First-principles data

S-adsorbed Rh(111) (θ = 8.0 S/nm², initially adsorbate-free surface), removal of one surface atom as Rh(g), 0.75 nm^2 surface supercell
functional: r²SCAN+rVV10
remark: not checked against measurements; an upper bound; r2SCAN+rVV10's magnetism here may be an artefact
removal energy (at the easiest site found, with any ligands taken from the surface): 6.81 eV

initially bare 4H-SiC(11-20) after adsorption of 29.8 O per nm², removal of one surface atom as SiO(g), 1.07 nm^2 surface supercell
functional: r²SCAN+rVV10
remark: not checked against measurements; a rebuilt layer, which a real surface needn't reach; an upper bound
removal energy (at the easiest site found, with any ligands taken from the surface): 6.17 eV